{"compound": "ZrO2:Mg (Pca2₁, 6.25% cation-site substitution, 3.12% of O sites vacant for charge balance)", "system": "film orientation (001), +2% biaxial strain, Zr30Mg2O62 simulation cell, one quasi-random structure", "method": "r2SCAN meta-GGA", "remark": "not checked against measurements; the polar phase is strongly distorted", "mean optical dielectric constant": 4.84}
{"compound": "Al/Nb co-substituted Pca2₁ ZrO2 (Al on 12.5% of cation sites, Nb on 12.5% of cation sites)", "system": "zero pressure, one Zr24Al4Nb4O64 SQS", "method": "r2SCAN meta-GGA", "remark": "not checked against measurements", "mean optical dielectric constant": 4.95}
{"compound": "tetragonal (P42/nmc) ZrO2 with La on 12.5% of the cation sites, Ge on 6.25% of the cation sites and compensating vacancies on 3.12% of the O sites", "system": "stress-free, one quasi-random Zr26La4Ge2O62 cell", "method": "r2SCAN meta-GGA", "remark": "not checked against measurements; the tetragonal cell is distorted, and is tetragonal only on average", "mean optical dielectric constant": 4.89}
{"compound": "polar orthorhombic (Pca21) ZrO2 with Sc on 6.25% of the cation sites and compensating vacancies on 1.56% of the O sites", "system": "stress-free, one quasi-random Zr30Sc2O63 cell", "method": "r2SCAN+rVV10", "remark": "not checked against measurements", "mean optical dielectric constant": 5.00}
{"compound": "tetragonal (P42/nmc) ZrO2 with In on 6.25% of the cation sites and compensating vacancies on 1.56% of the O sites", "system": "clamped to the polar phase's (111) plane at -2% biaxial strain, in its own lowest orientation, one quasi-random Zr30In2O63 cell", "method": "DFT (PBEsol)", "remark": "not checked against measurements", "mean optical dielectric constant": 5.49}
{"compound": "monoclinic (P21/c) Hf0.5Zr0.5O2 with Be on 9.38% of the cation sites and compensating vacancies on 4.69% of the O sites", "system": "stress-free, one quasi-random Zr15Hf14Be3O61 cell", "method": "DFT (PBEsol)", "remark": "not checked against measurements", "mean optical dielectric constant": 4.85}
{"compound": "tetragonal (P42/nmc) Hf0.5Zr0.5O2 with Ge on 6.25% of the cation sites", "system": "clamped to the polar phase's (001) plane at -3% biaxial strain, in its own lowest orientation, one quasi-random Hf15Zr15Ge2O64 cell", "method": "DFT (PBEsol)", "remark": "not checked against measurements; the tetragonal cell is distorted, and is tetragonal only on average", "mean optical dielectric constant": 5.23}
{"compound": "polar orthorhombic (Pca21) HfO2 with N on 3.12% of the anion sites and F on 3.12% of the anion sites", "system": "unstrained Hf32O60N2F2 supercell", "method": "DFT-LDA", "remark": "not checked against measurements", "mean optical dielectric constant": 5.19}
{"compound": "P42/nmc Hf0.5Zr0.5O2 containing 6.25 cation% Al, 6.25 cation% Gd and compensating vacancies on 3.12% of O sites", "system": "zero pressure, one Hf14Zr14Al2Gd2O62 SQS", "method": "r2SCAN+rVV10", "remark": "not checked against measurements; the tetragonal cell is distorted, and is tetragonal only on average", "mean optical dielectric constant": 4.72}
{"compound": "(Gd, Nb)-codoped t-ZrO2 (P42/nmc) with dopants on 6.25% and 6.25% of cation sites, respectively", "system": "zero pressure, one Zr28Gd2Nb2O64 SQS", "method": "DFT-LDA", "remark": "not checked against measurements", "mean optical dielectric constant": 5.62}
{"compound": "tetragonal (P42/nmc) ZrO2 with Be on 3.12% of the cation sites and compensating vacancies on 1.56% of the O sites", "system": "clamped to the polar phase's (111) plane at 0% biaxial strain, in its own lowest orientation, one quasi-random Zr31BeO63 cell", "method": "r2SCAN meta-GGA", "remark": "not checked against measurements", "mean optical dielectric constant": 4.98}
{"compound": "monoclinic (P21/c) Hf0.5Zr0.5O2 with S on 6.25% of the anion sites", "system": "zero pressure, one Hf16Zr16O60S4 SQS", "method": "DFT-LDA", "remark": "not checked against measurements", "mean optical dielectric constant": 5.72}
{"compound": "tetragonal (P42/nmc) ZrO2:Er with Er at a cation-site fraction of 6.25% and compensating V_O at an O-site fraction of 1.56%", "system": "coherent with the (111) plane of the polar phase at +2% biaxial strain, in its own most stable orientation, one SQS supercell (Zr30Er2O63)", "method": "r2SCAN meta-GGA", "remark": "not checked against measurements; the tetragonal cell is distorted, and is tetragonal only on average", "mean optical dielectric constant": 4.94}
{"compound": "(La, Ta)-codoped t-Hf0.5Zr0.5O2 (P42/nmc) with dopants on 6.25% and 6.25% of cation sites, respectively", "system": "coherent with the (001) plane of the polar phase at 0% biaxial strain, in its own most stable orientation, one SQS supercell (Hf14Zr14La2Ta2O64)", "method": "r2SCAN+rVV10", "remark": "not checked against measurements; the tetragonal cell is distorted, and is tetragonal only on average", "mean optical dielectric constant": 4.91}
{"compound": "tetragonal (P42/nmc) ZrO2:Sc with Sc at a cation-site fraction of 6.25% and compensating V_O at an O-site fraction of 1.56%", "system": "coherent with the (111) plane of the polar phase at -3% biaxial strain, in its own most stable orientation, one SQS supercell (Zr30Sc2O63)", "method": "r2SCAN meta-GGA", "remark": "not checked against measurements; the tetragonal cell is distorted, and is tetragonal only on average", "mean optical dielectric constant": 4.88}
{"compound": "tetragonal (P42/nmc) HfO2 with Y on 3.12% of the cation sites, Sc on 3.12% of the cation sites and compensating vacancies on 1.56% of the O sites", "system": "stress-free, one quasi-random Hf30YScO63 cell", "method": "DFT (PBEsol)", "remark": "not checked against measurements; the tetragonal cell is distorted, and is tetragonal only on average", "mean optical dielectric constant": 5.08}